DFT results

substitutional P on the Ge site at the GaAs/Ge(001) interface (2D concentration of 0.78×10¹⁴ atoms per cm²) was studied in r²SCAN, where its E(impurity at interface) − E(impurity in bulk Ge) equals -0.22 eV.